orthorhombic Co-Ni-Zn compound CoNi5Zn6(010) surface [Cmmm, no. 65], slab thickness = 5.8 Å; PBEsol; electronic density of states near the Fermi level (within about 0.2 eV): 0.652 states/eV per atom
rhombohedral Sc-Pt-Cu-Zn compound Sc4Pt2CuZn [R-3m, no. 166]; PBEsol; electronic density of states near the Fermi level (within about 0.2 eV): 0.624 states/eV per atom; Hill shear modulus: 44.21 GPa; E_VRH: 118.4 GPa; elastic modulus C11: 189.0 GPa; elastic modulus C12: 93.37 GPa; elastic modulus C13: 84.36 GPa
tetragonal Sr2Pt4Si3 (strontium platinum silicide) [I-4m2, no. 119], (100) facet, slab thickness = 4.1 Å; WC; electronic density of states near the Fermi level (within about 0.2 eV): 0.491 states/eV per atom
beta-LiSn(001) surface [I4_1/amd, no. 141], slab thickness = 10.7 Å; PBEsol (remark: doubtful); electronic density of states near the Fermi level (within about 0.2 eV): 0.466 states/eV per atom
tetragonal cobalt distannide(100) surface [I4/mcm, no. 140], slab thickness = 9.4 Å; LDA; electronic density of states near the Fermi level (within about 0.2 eV): 0.701 states/eV per atom
hexagonal U-Ir-Sn compound UIrSn(10-10) surface [P-62m, no. 189], slab thickness = 18.9 Å; PBEsol; electronic density of states near the Fermi level (within about 0.2 eV): 1.950 states/eV per atom; spin polarisation in the vicinity of the Fermi level: 84.39 %; maximum spin magnetic moment on a single atom: 2.070 μB
tetragonal ZrNiSi (zirconium nickel silicide) [I4/mmm, no. 139], (001) facet, slab thickness = 19.4 Å; PBEsol; electronic density of states near the Fermi level (within about 0.2 eV): 0.697 states/eV per atom
Ni-Sn compound Ni2Sn3, thin (0001)-oriented layer, approximately 11 Å thick, with Pd on the outermost Ni sites; SOGGA; electronic density of states near the Fermi level (within about 0.2 eV): 0.539 states/eV per atom
AgS2 [Fmmm], sheet, 3 layers; MVS; electronic density of states near the Fermi level (within about 0.2 eV): 0.114 states/eV per atom
tetragonal Sr-Rh-Ni-Ga compound SrRhNiGa2(100) surface [I-4m2, no. 119], slab thickness = 6.2 Å; PBEsol; electronic density of states near the Fermi level (within about 0.2 eV): 0.561 states/eV per atom
Fe4CoSi (iron cobalt silicide), thin (101)-oriented layer, ~11 Å thick, indexed on the ordered crystal's axes, outermost Fe replaced by Os; AM05; electronic density of states near the Fermi level (within about 0.2 eV): 1.060 states/eV per atom; spin polarisation in the vicinity of the Fermi level: 5.66 %; maximum spin magnetic moment on a single atom: 2.651 μB
rhombohedral Bi2SbTe(11-20) surface [R-3m, no. 166], slab thickness = 11.5 Å; HSEsol (remark: doubtful); electronic density of states near the Fermi level (within about 0.2 eV): 0.189 states/eV per atom
Rh5InAl4 [P4/mmm], (101) surface, 8.7 Å film; HSE06; electronic density of states near the Fermi level (within about 0.2 eV): 0.251 states/eV per atom
monoclinic La6PS5(010) surface [C2/m, no. 12], slab thickness = 18.6 Å; HSE06; electronic density of states near the Fermi level (within about 0.2 eV): 0.350 states/eV per atom
tetragonal Ti-Co-Sn compound TiCo2Sn(110) surface [P4/mmm, no. 123], slab thickness = 8.7 Å; v2-sregTM; electronic density of states near the Fermi level (within about 0.2 eV): 0.550 states/eV per atom; spin polarisation in the vicinity of the Fermi level: 22.22 %
TiRhCoZn [F-43m], (110) surface, 6.2 Å film; r2SCAN; electronic density of states near the Fermi level (within about 0.2 eV): 0.664 states/eV per atom